Calculated properties

GaRuO4 (space group P21/c) | HSE06 | theoretical bandgap: 1.71 eV
Ca3TeO6 (space group P21/c) | HSE06 | phonon thermal conductivity along a at 300 K from the BTE with HSE06 force constants: 3.02 W/(m K) | HSE06 phonon thermal conductivity in the b direction at 300 K from Boltzmann transport theory: 3.12 W/(m K) | lattice thermal cond. κ_latt ∥ c (T = 300 K, HSE06, Boltzmann eq.): 2.94 W/(m K) | cutoff MFP giving half of the total lattice thermal conductivity at 300 K by the BTE with the HSE06 hybrid functional: 20.6 nm | Tr(κ_L)/3 of the isotope-pure crystal at 300 K from the phonon Boltzmann equation with HSE06: 3.06 W/(m K) | four-phonon scattering rate normalized to the total rate for heat-carrying phonons at 300 K (BTE at the HSE06 level): 16.1 %
tetragonal SnHgK2Te4 (space group I-42m, tetragonal) | r2SCAN+rVV10 | mass density: 5.58 g/cm3 | energy above the lowest-energy combination of other phases: -24 meV atom⁻¹ | crystal binding energy relative to isolated atoms: 2.70 eV per atom
NaIn(CO3)2 (space group R-3) | r2SCAN, of the electrons alone, at long wavelengths | linear birefringence: 0.244 | RI: 1.662
(101) rutile-type IrO2 surface | r²SCAN | surface formation energy: 2.00 J m⁻²
Heusler SnFeCo2 (space group Fm-3m, cubic) | r²SCAN | cell volume per atom: 13.2 Å3/atom
tetragonal Sc2AsSe (space group I4_1/amd, tetragonal) | r2SCAN, for the best-conducting or the mean polarisation | lowest plasmon energy for the most conductive or the average polarisation: 1.39 eV
(11-22) hexagonal AuThSi surface (space group P-6m2, hexagonal) | r²SCAN | surface formation energy: 1.37 J m⁻²
chalcopyrite ZnGeP2 | r2SCAN with independent particles and HSE06's gap, where absorption reaches 1 per μm (remark: by direct transitions alone, 0.41 eV above the indirect gap) | photon energy at α = 1 × 10⁴ cm⁻¹: 2.34 eV
trigonal Bi4As2Se3 (space group P-3m1, trigonal) | r²SCAN | mass density: 7.60 g/cm3 | energy above the lowest-energy combination of other phases: 24 meV atom⁻¹ | crystal binding energy relative to isolated atoms: 2.72 eV per atom | DOS at E_F: 0.09 per eV per atom
Ag3SbO4 (space group P41) | r²SCAN | G: 20 GPa | E: 56 GPa
DyTh3Pd12 (space group P4/mmm) | r²SCAN (remark: 4f moments left out) | net magnetization: 0.00 μ_B/atom
(110) monoclinic In2Ge2O7 surface (space group C2/m, monoclinic) | r²SCAN | surface formation energy: 1.06 J m⁻²
BeHgSi2P4 (space group I-4) | r2SCANh | optical dielectric constant: 9.80 | frequency of the lowest Γ-point optical mode: 91 cm-1 | highest Γ-point phonon frequency including LO–TO splitting: 556 cm-1
Hf2Ga (space group I4/mcm), (101) surface | r²SCAN | workfunction: 3.72 eV
cubic ordered Cd0.25Zn0.75Te (space group P-43m, cubic) | r2SCAN's bands fitted to HSE06's (with spin-orbit coupling) | HSE06 band gap of the underlying bands, including spin–orbit coupling: 1.74 eV
(11-1) monoclinic VTaC surface (space group P2/m, monoclinic) | r2SCAN+rVV10 | workfunction: 4.64 eV
orthorhombic ZrSc3N4 (space group Cmmm, orthorhombic), wavelength: 633, thickness: 10 | r²SCAN | minimum ħω_p over polarizations: 4.96 eV | ω_p,mid/ω_p,max (principal values): 1 | energy width ΔE of the transparent range above the lowest plasmon resonance: 0.81 eV | reflectance R at λ = 633 nm: 1 % | Q_LSP (−ε′/ε″) at 633 nm: 0.00 | perceptual lightness L*: 38
hexagonal SnTi4N3 (space group P6_3/mmc, hexagonal) | r²SCAN | net magnetization: 0.00 μ_B/atom
(110) orthorhombic Ag2GeO3 surface (space group Cmc2_1, orthorhombic) | r²SCAN | surface formation energy: 0.36 J m⁻²
Zn3Sn2O7 (space group Cmc21) | HSE06 | net magnetization: 0.00 μ_B/atom
monoclinic BiNiMg4 (space group C2/c, monoclinic) | r²SCAN | net magnetization: 0.00 μ_B/atom
cubic Mo2MgO4 (space group Fd-3m, cubic), temperature: 300, mass of: Mg, mass: 40.1 | Boltzmann equation in r2SCAN+U, with Mg's mass set to 40.1 (remark: without scattering by spins) | Tr(κ_ph)/3 at T = 300 K from the phonon Boltzmann equation at the r2SCAN+U level, with one atomic species assigned a different mass: 31.47 W/(m K) | phonon thermal conductivity κ_ph in the best heat-conducting direction at 300 K with the mass of one atomic species altered (Boltzmann transport, r2SCAN with a Hubbard U correction): 31.47 W/(m K) | r2SCAN+U BTE phonon thermal conductivity κ_ph in the direction of poorest heat conduction at 300 K, with one element's atomic mass changed: 31.47 W/(m K) | lattice thermal conductivity anisotropy ratio κ_max/κ_min at 300 K (BTE, r2SCAN+U, one element's mass changed): 1.00 | isotopically pure κ_lat at 300 K (orientational average, phonon BTE, r²SCAN+U, mass substitution on one element): 33.56 W/(m K) | κ_lat(300 K) along the a axis from the BTE with r2SCAN+U force constants and mass substitution on one element: 31.47 W/(m K)
tetragonal Al4CoFe3 (space group P4/mmm, tetragonal) | r²SCAN | E_form: -0.30 eV per atom